ordered HfSn₀.₂₅Ge₀.₇₅Te (P4̄2m)
functional: r2SCAN
mass density: 8.91 g/cc
energy relative to competing phases: 53 meV/atom
atomization energy per atom: 4.81 eV atom⁻¹
DOS at the Fermi level: 0.21 per eV per atom

KPb₄V₃O₁₂ (P6₃)
functional: r²SCAN+U
mass density: 6.10 g/cc
energy relative to competing phases: -18 meV/atom

Li₇Mn₄As₆ (Pmm2)
functional: r2SCAN
mass density: 3.73 g/cc
energy relative to competing phases: 100 meV/atom
atomization energy per atom: 3.02 eV atom⁻¹
DOS at the Fermi level: 0.26 per eV per atom

ScCuSn (F4̄3m)
functional: HSE06
mass density: 6.30 g/cc